silver tantalate (C2/m), 1.5 GPa by M08-SO → calculated E_g^dir 6.505 eV
CsInMo2O8 (P-3m1) by SCAN0 → calculated E_g^dir 6.928 eV
scandium mononitride (P4_2/mnm), keeping the GaN lattice by mTASK → calculated E_g^dir 2.920 eV; vs experiment: unstrained ScN (rock-salt, Fm-3m): smallest direct gap = 2.1 eV
BiAsS3 (R3m), on the lattice of BiAsSe3 by LDA → calculated E_g^dir 0.469 eV
Ca4GeTe2S3 (C2), -2.4% uniaxial strain along [100] by r2SCAN0 → calculated E_g^dir 3.490 eV
NiPdSn2S6 (Cm), keeping the PdPtSn2S6 lattice by BEEF-vdW → calculated E_g^dir 0.993 eV
BaBe2ZnB2O6F2 (P-3), 4 GPa by PBEsol → calculated E_g^dir 5.659 eV
AlIn2Se3 (P1) by GW (G0W0@r2SCAN) → calculated E_g^dir 2.133 eV
carbon dioxide (P4_2/mnm) by TASK → calculated E_g^dir 9.685 eV
Pb2CdS2Se (Imm2), under +2.25% shear between [001] and [100] by HSE06 → calculated E_g^dir 1.611 eV, harmonic mean of the directional hole effective masses 0.255 m0, strain energy E_s 1.091 meV/atom, shear component of the stress tensor 0.617 GPa
Mg2Ge2P3As (C2) by SCAN0 → calculated E_g^dir 2.799 eV
Ti2SiGeO8 (I-4m2), keeping the Hf2SiGeO8 lattice by DSH → calculated E_g^dir 4.758 eV